First-principles data

Ag1 Li1 S4 Sc2 (space group #46) by MACE-MPA-0+D3(BJ) (machine-learned potential) => cell volume per atom 18.1 A^3/atom
Mg2Pt9Ir (space group P4/mmm) by PET-OMat-S (machine-learned potential) => cell volume per atom 15.5 A^3/atom
Cu2 Ir1 Ni1 (space group #139) by PET-OMat-S (machine-learned potential) => cell volume per atom 12.3 A^3/atom
C1 Si4 Sn3 (space group #25), biaxially strained by +1% in the (001) plane by DFT (PBEsol) => cell volume per atom 21.8 A^3/atom